Computed values

| Compound | Symmetry | System | Method | Result |
|---|---|---|---|---|
| Ca3Au | Pnma, No. 62 | r2SCAN structure, axes c < a < b | PBEsol | specific Sharvin conductance, (111) plane 0.311 ×10¹⁵ S/m² |
| orthorhombic tungsten monoboride | - | r2SCAN structure, axes c < a < b | LAK | specific Sharvin conductance, (111) plane 1.04 ×10¹⁵ S/m² |
| YNiIn2 | Cmcm, No. 63 | r2SCAN structure, axes a < c < b | LAK | specific Sharvin conductance, (111) plane 0.431 ×10¹⁵ S/m² |
| FeB-type hafnium monosilicide | - | r2SCAN structure, axes b < c < a | HSE06 | specific Sharvin conductance, (001) plane 0.211 ×10¹⁵ S/m²; specific Sharvin conductance, (100) plane 0.224 ×10¹⁵ S/m²; specific Sharvin conductance, (010) plane 0.240 ×10¹⁵ S/m²; specific Sharvin conductance, (110) plane 0.233 ×10¹⁵ S/m²; specific Sharvin conductance, (101) plane 0.220 ×10¹⁵ S/m²; specific Sharvin conductance, (011) plane 0.235 ×10¹⁵ S/m² |